Simulation summary

AgSbGa2S5, sheet, +1% biaxial strain in its plane by DFT-r2SCAN => E_strain 1.059 meV/atom, average in-plane stress σ2D (+ tensile, − compressive) 1.439 N/m
VPd₃ intermetallic in P6₃/mmc, No. 194, (0001) biaxial strain, ε = +1.5% by MEAM (force field) => E_strain 6.693 meV/atom, mean in-plane stress σ∥ (positive = tensile) 4.707 GPa
Sr3Ag2Zn2P4 in P-3m1, +2.4% biaxial strain in the (10-10) plane by PET-OMat-S (machine-learned potential) => E_strain 9.016 meV/atom, mean in-plane stress σ∥ (positive = tensile) 2.510 GPa
Nb3Ir in Pm-3n, +2.4% biaxial strain in the (111) plane by MACE-MPA-0 (machine-learned potential) => E_strain 18.55 meV/atom, mean in-plane stress σ∥ (positive = tensile) 6.993 GPa